Computed values

DFT (r2SCAN) gives the (001) face of Ag4Ga4Sr3 (space group Immm) a work function of 3.42 eV.

the Bethe-Salpeter equation for an X-ray absorption spectrum (on r²SCAN's bands) predicts that MgS7Sc4 (space group Cm) (remark: at one of S's 7 sites) has a cross-section at the first peak of the S K edge by the Bethe-Salpeter equation of 0.17 Mb.

r²SCAN+rVV10 predicts that AlAsIn2Se3 (space group P1) (temperature: 300) has a lattice thermal conductivity in its best direction at 300 K by the Boltzmann equation in r2SCAN of 5.76 W/(m K), a mean lattice thermal conductivity with one isotope of each element at 300 K by the Boltzmann equation in r2SCAN of 5.44 W/(m K), a share of the heat-carrying phonons' scattering that is by four-phonon collisions at 300 K by the Boltzmann equation in r2SCAN of 7.6 %, a free path beyond which half of the heat is carried at 300 K by the Boltzmann equation in r2SCAN of 92.3 nm, a lattice thermal conductivity along a at 300 K by the Boltzmann equation in r2SCAN of 5.52 W/(m K) and a lattice thermal conductivity along b at 300 K by the Boltzmann equation in r2SCAN of 5.65 W/(m K).

DFT (r2SCAN) predicts that the (210) face of CaMgNi4 (space group F-43m) has a surface energy of 1.58 J/m².